[r2SCAN meta-GGA] CrFe3Ni12 [P4/mmm, No. 123]: density of states at the Fermi level = 0.70 per eV per atom
[r2SCAN+rVV10] Ba2InGa2As4 [C2/m, No. 12]: shear modulus of elasticity = 21.8 GPa, Young's modulus = 56.9 GPa, Poisson's ratio (μ) = 0.30, D_calc = 5.82 g/cm^3, hydrostatic bulk modulus = 48.1 GPa, Ranganathan–Ostoja-Starzewski anisotropy index = 0.73